AcTiTaO6 [P-31c]; HSE06 hybrid DFT; total magnetic moment per atom 0.00 Bohr magnetons per atom
ScWCl6 [Fm-3m]; r²SCAN+rVV10; total magnetic moment per atom 0.00 Bohr magnetons per atom
PbPdYLi [#216]; DFT (PBE); total magnetic moment per atom 0.00 Bohr magnetons per atom
Os2ThB2 [#70]; r2SCAN meta-GGA; total magnetic moment per atom 0.00 Bohr magnetons per atom
RuCoSb4 [#12]; r2SCAN meta-GGA; total magnetic moment per atom 0.00 Bohr magnetons per atom
Ni4GdB [#191]; r2SCAN meta-GGA; total magnetic moment per atom 1.17 Bohr magnetons per atom; vs lab value: saturation moment per atom 1.07 μB
Sn5I12 [P312]; r²SCAN+rVV10; total magnetic moment per atom 0.00 Bohr magnetons per atom
Pt2MnZr [#225]; r2SCAN meta-GGA (remark: the magnetic order is undecided); total magnetic moment per atom 0.00 Bohr magnetons per atom